DFT results

With r²SCAN, we obtain for orthorhombic CuAl3 [#65] an atomic volume of 14.7 Å³ per atom.

Calculations on trigonal TaAl [#164] with PBEsol yield an atomic volume of 16.9 Å³ per atom.

Calculations on rock-salt CaSe [#225] (+1% uniaxial strain along [001]) with PBE yield an atomic volume of 26.6 Å³ per atom.

With SevenNet-l3i5 (machine-learned potential), we obtain for trigonal ordered Sc0.5Al0.5N [#156] (+2.4% biaxial strain in the (0001) plane) an atomic volume of 12.7 Å³ per atom.